{"compound": "Cs2OsO2F4", "space_group": "C2/m", "system": "-1.2% uniaxial strain along [001]", "method": "PBEsol", "remark": "doubtful", "ε_s": 9}
{"compound": "orthorhombic Ga₉Mo₂Ti", "space_group": "Fmmm", "method": "HSE06", "remark": "doubtful: the cell is unstable against strain in DFT", "VRH shear modulus G [GPa]": 82.65, "Young's modulus (Voigt–Reuss–Hill average) [GPa]": 206.9, "Poisson's ratio from the Hill-averaged bulk and shear moduli": 0.252, "longitudinal acoustic velocity (polycrystalline average) [km/s]": 5.587, "transverse wave speed c_T in a polycrystalline solid [km/s]": 3.219, "elastic-constant Debye temperature T_D [K]": 431.1}